According to r2SCAN+rVV10, P42/nmc tetragonal HfO2, Lu on 6.25% of cation sites, compensating O vacancies on 1.56% of O sites (lattice-matched to the polar phase's (111) plane under +2% biaxial strain, own minimum-energy orientation, cation disorder from a single Hf30Lu2O63 SQS) (remark: the tetragonal cell is distorted, and is tetragonal only on average) has a mean Bader charge of Lu of 2.24 e, a mean Bader charge of Hf of 2.73 e and a mean Bader charge of O of -1.37 e.